IK2O6Sc [R-3m] | r2SCAN | me* (DOS) 2.4 m0 | conduction band effective density of states Nc at 300 K 9.5e+19 cm⁻³ | energy distance from the lowest conduction band to the next 1.14 eV | effective hole mass 4.3 m0 | density of states effective mass of holes 4.2 m0 | effective density of states for holes at T = 300 K 2.1e+20 cm⁻³
C3GaNSi3 [Pm] | r2SCAN | me* (DOS) 0.68 m0 | conduction band effective density of states Nc at 300 K 1.4e+19 cm⁻³ | energy distance from the lowest conduction band to the next 0.63 eV | effective hole mass 0.84 m0 | density of states effective mass of holes 1.1 m0 | effective density of states for holes at T = 300 K 2.8e+19 cm⁻³
Cl8LiMn2Tl3 [P-3m1] | r2SCAN+U+rVV10 | me* (DOS) 3.0 m0 | conduction band effective density of states Nc at 300 K 1.3e+20 cm⁻³ | energy of the next same-spin conduction band above the lowest conduction band 0.03 eV | effective hole mass 3.1 m0 | density of states effective mass of holes 5.8 m0 | effective density of states for holes at T = 300 K 3.5e+20 cm⁻³
BMgO4Ti [Pmc21] | r2SCAN+U | me* (DOS) 16 m0 | conduction band effective density of states Nc at 300 K 1.6e+21 cm⁻³ | energy of the next same-spin conduction band above the lowest conduction band 0.00 eV | density of states effective mass of holes 33 m0 | effective density of states for holes at T = 300 K 4.7e+21 cm⁻³ | spacing between the uppermost valence band and the next one of like spin 0.00 eV
F6GeIn2 [P-3m1] | r2SCAN | me* (DOS) 0.83 m0 | conduction band effective density of states Nc at 300 K 1.9e+19 cm⁻³ | energy distance from the lowest conduction band to the next 1.62 eV | effective hole mass 3.2 m0 | density of states effective mass of holes 18 m0 | effective density of states for holes at T = 300 K 1.9e+21 cm⁻³
F4KSb [Pmmn] | r2SCAN | me* (DOS) 5.5 m0 | conduction band effective density of states Nc at 300 K 3.2e+20 cm⁻³ | energy distance from the lowest conduction band to the next 0.00 eV | effective hole mass 5.4 m0 | density of states effective mass of holes 6.4 m0 | effective density of states for holes at T = 300 K 4.1e+20 cm⁻³
BiGaPd2Zr2 [I-42d] | r2SCAN | me* (DOS) 0.88 m0 | conduction band effective density of states Nc at 300 K 2.1e+19 cm⁻³ | energy distance from the lowest conduction band to the next 0.00 eV | effective hole mass 0.94 m0 | density of states effective mass of holes 2.7 m0 | effective density of states for holes at T = 300 K 1.1e+20 cm⁻³
C2H3F2NO [P21/c] | r2SCAN+rVV10 | me* (DOS) 2.1 m0 | conduction band effective density of states Nc at 300 K 7.6e+19 cm⁻³ | energy distance from the lowest conduction band to the next 0.00 eV | effective hole mass 17 m0 | density of states effective mass of holes 18 m0 | effective density of states for holes at T = 300 K 1.9e+21 cm⁻³
AgSbAsO6 [C2/c] | r2SCAN | me* (DOS) 6.3 m0 | conduction band effective density of states Nc at 300 K 3.9e+20 cm⁻³ | energy of the next same-spin conduction band above the lowest conduction band 2.07 eV | effective hole mass 1.5 m0 | density of states effective mass of holes 3.2 m0 | effective density of states for holes at T = 300 K 1.5e+20 cm⁻³
GdF3 (gadolinium trifluoride) [Pnma] | r2SCAN | me* (DOS) 47 m0 | conduction band effective density of states Nc at 300 K 8e+21 cm⁻³ | energy of the next same-spin conduction band above the lowest conduction band 0.00 eV | energy offset to the CBM of the other spin channel 2.06 eV | effective hole mass 15 m0 | density of states effective mass of holes 14 m0
O4Rb2SrTh [P2/m] | r2SCAN | me* (DOS) 0.56 m0 | conduction band effective density of states Nc at 300 K 1e+19 cm⁻³ | energy distance from the lowest conduction band to the next 0.12 eV | effective hole mass 2.0 m0 | density of states effective mass of holes 3.7 m0 | effective density of states for holes at T = 300 K 1.8e+20 cm⁻³
Ce2Cs3Se6Y [C2/m] | r2SCAN+rVV10 | me* (DOS) 1.6 m0 | conduction band effective density of states Nc at 300 K 5e+19 cm⁻³ | energy of the next same-spin conduction band above the lowest conduction band 0.08 eV | density of states effective mass of holes 31 m0 | effective density of states for holes at T = 300 K 4.3e+21 cm⁻³ | spacing between the uppermost valence band and the next one of like spin 1.51 eV